PBEsol+D3 gives AlInO3 (space group C2/m) (remark: doubtful: it includes the strain energy of another functional's geometry) an energy of mixing from In2O3 and Al2O3 in the C2/m structure of 2.319 meV/atom.